Computed values

Within r2SCAN, Gd3MgHO5 (Cmc21) is found to have a G of 51 GPa and a Young modulus of 135 GPa.